Calculated properties

formula & case & method & result \\
\hline
gaseous [Y(iBu)3]2 & - & PBE0-D3(BJ) & electric dipole moment 0.41 D; highest occupied molecular orbital (HOMO) energy -5.60 eV; computed H-L gap 5.22 eV; ZPE 1883.2 kJ/mol; S°(298 K) 983 J/(mol K); ω of the strongest IR band (harmonic) 2674 cm⁻¹ \\
gaseous [SnI2]2 & - & PBE0-D3(BJ) & electric dipole moment 2.22 D; highest occupied molecular orbital (HOMO) energy -6.98 eV; computed H-L gap 4.56 eV; ZPE 7.0 kJ/mol; S°(298 K) 501 J/(mol K); ω of the strongest IR band (harmonic) 184 cm⁻¹ \\
an isolated pair of neutral Ne and V atoms & lowest electronic state found, positive if the V end is positive & scalar-relativistic r²SCAN & electric dipole moment μ(r = 0.125 Å) -0.61 D; electric dipole moment μ(r = 0.15 Å) -0.17 D; electric dipole moment μ(r = 0.2 Å) -3.18 D; electric dipole moment μ(r = 0.25 Å) 3.17 D; electric dipole moment μ(r = 0.3 Å) 3.49 D; electric dipole moment μ(r = 0.35 Å) 3.51 D \\
gaseous GeMe3Et & name: ethyltrimethylgermane & ωB97M-V without VV10//ωB97X-D3(BJ) & electric dipole moment 0.10 D \\